DFT results

Task: estimate the r2SCAN molecular dynamics result for one impact of a neutral 15 eV He atom on W(100) without adsorbates (incident along the normal, on a line that passes 1.86 Å from W at the top and 1.99 Å from W at the top, slab at 0 K, depths below the host's highest atom, negative above it) (remark: one trajectory, not a mean).
Answer: r(projectile–nearest atom) at t = 0.5 fs 3.50 Å, r(projectile–nearest atom) at t = 2.9 fs 2.97 Å, r(projectile–nearest atom) at t = 5.4 fs 2.50 Å, r(projectile–nearest atom) at t = 7.8 fs 2.12 Å, r(projectile–nearest atom) at t = 10.4 fs 1.89 Å and r(projectile–nearest atom) at t = 13.3 fs 1.53 Å